DFT-r2SCAN run on thortveitite-type indium digermanate, silver substituting for germanium (Ag_Ge), 1-in-6 replacement (remark: doubtful) finished: calculated largest Eg near the Fermi energy = 0.706 eV [experiment: undoped In2Ge2O7 (C2/m): band gap = 4.43 eV]
DFT-r2SCAN run on Ga6AlAs7 [Imm2], Ge substituting for As (site 2 of 4), 1 in 14 finished: calculated largest Eg near the Fermi energy = 0.784 eV, calculated HOMO-LUMO gap = 0.000 eV
MVS run on Lu2Sn2O7 [Fd-3m], Ta substituting for Lu, 1 in 8 finished: calculated largest Eg near the Fermi energy = 2.386 eV, calculated HOMO-LUMO gap = 2.386 eV
HSE06+D3(BJ) run on ordered W0.4Mo0.6SSe [Cm], neutral antisite selenium on the molybdenum sublattice (Se_Mo) (next to 1 S and 5 Se), 30-atom host supercell finished: calculated largest Eg near the Fermi energy = 0.484 eV, calculated HOMO-LUMO gap = 0.304 eV
DFT-HSE06 run on ordered Ge0.8125Si0.1875 [Cm] finished: calculated largest Eg near the Fermi energy = 0.958 eV, calculated HOMO-LUMO gap = 0.958 eV
DFT-HSE06 run on FH2K3 [Immm], selenium substituting for fluorine (Se_F), 1-in-5 replacement finished: calculated largest Eg near the Fermi energy = 3.526 eV, calculated HOMO-LUMO gap = 1.138 eV, net spin magnetic moment per cell = 1 μ_B
HISS+SOC run on ordered Ga0.2Al0.8As0.2Sb0.8 [R3m] finished: calculated largest Eg near the Fermi energy = 0.496 eV, calculated HOMO-LUMO gap = 0.496 eV
DFT (LDA) run on ScOF [P41212], Se substituting for O, 1 in 16 finished: calculated largest Eg near the Fermi energy = 3.043 eV, calculated HOMO-LUMO gap = 3.043 eV
MN15 run on Br2I4PtRb2 [I4/mmm], chlorine substituting for bromine (Cl_Br), 1-in-8 replacement finished: calculated largest Eg near the Fermi energy = 2.595 eV, calculated HOMO-LUMO gap = 2.595 eV
DFT-HSE06 run on α-tungstia [P4/ncc], nickel substituting for tungsten (Ni_W), x_Ni = 12.5% (remark: doubtful: a hybrid seldom loses a moment, so this one has probably kept a false state from its start) finished: calculated largest Eg near the Fermi energy = 0.844 eV, calculated HOMO-LUMO gap = 0.844 eV, net spin magnetic moment per cell = 0.000 μ_B, maximum local spin moment = 0.006 μ_B [experiment: undoped WO3 (P21/c): band gap = 2.7 eV (indirect)]
MS1 run on SrSi2-type barium silicide finished: calculated largest Eg near the Fermi energy = 0.398 eV, calculated HOMO-LUMO gap = 0.398 eV [experiment: BaSi2 (orthorhombic, BaSi2 type, Pnma): band gap = 1.3 eV (300 K, indirect; one of two listed values)]
DFT-HSE06 run on ferropseudobrookite (ferrous dititanate), nitrogen substituting for oxygen (N_O) (next to 1 Fe and 3 Ti), 1-in-30 replacement (remark: doubtful) finished: calculated largest Eg near the Fermi energy = 0.965 eV